First-principles data

Crystal, Symmetry, Theory, Remark, Result
Hf5Pb3, No. 193, DFT-r2SCAN, -, computed E_gap 0.00 eV
cubic LiF(100) grown on orthorhombic Ag2SO4(011), -, r2SCAN+rVV10 with HSE06 band edges, -, VBM of LiF relative to Ag2SO4 -2.69 eV; CBM of LiF relative to Ag2SO4 6.00 eV
amorphous HfO2 with a Ca3Bi metal gate, -, r2SCAN with HSE06 band edges, a learned potential made the glass; doubtful, Schottky barrier to the valence band 4.61 eV
MgInIO6, P321, r2SCAN+rVV10, -, crystallographic density D_x 5.79 g/cm^3; signed distance to the hull of all other phases (positive above) -92 meV per atom; cohesive energy 4.05 eV per atom
"P63/mmc Ti(0001) on Pna21 ZnSiN2(010), fit 2", -, r2SCAN+rVV10 with HSE06 band edges, this method failed a lab check: a barrier's change between two metals on one substrate, Schottky barrier to the conduction band 1.71 eV; Schottky barrier to the valence band 3.17 eV
cubic Cu(110)/cubic GaSb(110) junction, -, r2SCAN+rVV10, this method failed a lab check: work of separation, interfacial work of separation 2.11 J/m²
"cubic KF(100)/triclinic Nb2Se9(001) junction, lattice match 2", -, r2SCAN+rVV10, -, interfacial work of separation 0.121 J/m²; shortest distance across the interface 3.24 Å; interfacial dipole -0.234 eV
cubic ZnS(110) grown on tetragonal MnF2(100), -, r2SCAN+rVV10 with HSE06 band edges, -, VBM of ZnS relative to MnF2 0.630 eV; CBM of ZnS relative to MnF2 -0.783 eV